DFT results

[rev-vdW-DF2] NH adsorbed on NH-covered Rh(111) (initial coverage 6.0 per nm²), cell cross-section 1.01 nm^2: shortest bond from adsorbate N to surface Rh = 1.96 Å, N-H bond length within the adsorbate = 1.03 Å